formula & space group & system & method & remark & ¹⁷O C$_{Q}$ [MHz] \\
\hline
orthorhombic HfO$_{2}$ & No. 29 & silicon–titanium complex (Si$_{\mathrm{Hf}}$–Ti$_{\mathrm{Hf}}$), charge -3, spin 3/2, about C1 symmetry, nucleus: O with 1 Si at 1.67 Å, 1 Hf at 2.11 Å and 1 Ti at 2.20 Å, 2.2 Å from the atom with the most spin & r2SCAN on HSE06 geometries & a state with opposed spins is lower; the ground state is unsure; the electron may be partly the host's own; the sign means little, as η is near 1 & -2.79 \\